{"compound": "PtNiCo₂", "space_group": "No. 12", "method": "DFT-PBEsol", "total magnetic moment per atom [μB per atom]": 1.09}
{"compound": "Ba2LaRuO6", "space_group": "P-1", "system": "+2% uniaxial strain along [100]", "method": "WC", "total magnetic moment per atom [μB per atom]": 0.30}
{"compound": "RuCoNi2Al5", "space_group": "Pmm2", "system": "at 8 GPa", "method": "DFT-PBE", "remark": "doubtful", "total magnetic moment per atom [μB per atom]": 0.21}
{"compound": "CaCd₂V₂O₇", "space_group": "No. 36", "method": "DFT (r2SCAN)", "total magnetic moment per atom [μB per atom]": 0.00}
{"compound": "SrCr₃Mn₄O₁₂", "space_group": "No. 204", "method": "PBE+U", "total magnetic moment per atom [μB per atom]": 1.20}
{"compound": "manganese sulfide (MnS)", "space_group": "No. 194", "system": "at 20 gigapascals", "method": "DFT (r2SCAN)", "total magnetic moment per atom [μB per atom]": 0.00}
{"compound": "SrFe₂PbO₆", "space_group": "No. 123", "method": "DFT-PBE", "total magnetic moment per atom [μB per atom]": 0.68}
{"compound": "VW₂PtS₈", "space_group": "No. 156", "system": "at 1 gigapascals", "method": "SCAN", "total magnetic moment per atom [μB per atom]": 0.06}
{"compound": "MnFeCo2", "space_group": "P4mm", "system": "+1% uniaxial strain along [100], other dimensions held", "method": "WC", "remark": "doubtful", "total magnetic moment per atom [μB per atom]": 0.76}
{"compound": "Re3Co3Pt2", "space_group": "P-6m2", "system": "+2.25% shear strain between [11-20] and [0001]", "method": "DFT (LDA)", "total magnetic moment per atom [μB per atom]": 0.27}
{"compound": "Mn₃ZnN", "space_group": "No. 221", "system": "under biaxial strain of -1% in the (001) plane", "method": "DFT-PBE", "total magnetic moment per atom [μB per atom]": 0.75}
{"compound": "manganese telluride (MnTe)", "space_group": "No. 194", "system": "at 1 gigapascals", "method": "SCAN", "total magnetic moment per atom [μB per atom]": 0.00}
{"compound": "VFe", "space_group": "No. 221", "method": "DFT-PBE", "total magnetic moment per atom [μB per atom]": 0.37, "experimental value": "saturation moment per atom 0.49 μB (CuZn type, 0 K, ordered state)"}
{"compound": "Cs₂AgCr₃F₁₂", "space_group": "No. 166", "method": "PBE+U", "total magnetic moment per atom [μB per atom]": 0.50}
{"compound": "MoVS₄", "space_group": "No. 187", "system": "at 1.5 gigapascals", "method": "DFT (LDA)", "total magnetic moment per atom [μB per atom]": 0.00}
{"compound": "H₂MnO₂", "space_group": "No. 12", "method": "optB86b-vdW+U", "total magnetic moment per atom [μB per atom]": 0.00}
{"compound": "V₂O₂Se", "space_group": "No. 109", "system": "at 4.5 gigapascals", "method": "DFT (r2SCAN)", "total magnetic moment per atom [μB per atom]": 0.62}
{"compound": "Rb₂Ni₂V₄O₁₃", "space_group": "No. 12", "method": "PBE+U", "total magnetic moment per atom [μB per atom]": 0.19}
{"compound": "Ti₃VO₈", "space_group": "No. 115", "system": "at 2.5 gigapascals", "method": "DFT-PBEsol", "total magnetic moment per atom [μB per atom]": 0.08}
{"compound": "MnCoC₂O₆", "space_group": "No. 148", "method": "DFT (LDA)", "remark": "not the ground state", "total magnetic moment per atom [μB per atom]": 0.75}
{"compound": "Co₂NiPt₃", "space_group": "No. 164", "method": "LDA (VWN)", "total magnetic moment per atom [μB per atom]": 0.89}
{"compound": "BaVO₂S", "space_group": "No. 25", "system": "uniaxial strain ∥ [010]: +0.75%", "method": "DFT (r2SCAN)", "total magnetic moment per atom [μB per atom]": 0.20}
{"compound": "Fe₃Co₂", "space_group": "No. 69", "system": "under biaxial strain of +0.75% in the (001) plane", "method": "DFT (LDA)", "total magnetic moment per atom [μB per atom]": 2.09}
{"compound": "Ba2TaRuO6", "space_group": "P4/mmm", "method": "DFT-PBEsol", "total magnetic moment per atom [μB per atom]": 0.09}